Computed values

Within LDA, HgBeZn2S2Se2 [P2, #3] is found to have a hole effective mass m_h* harmonically averaged over directions of 0.256 m₀. Rb2Sc2F4BrCl3 [I4mm, #107] was studied in HSE06 (remark: doubtful), where its hole effective mass m_h* harmonically averaged over directions equals 2.098 m₀.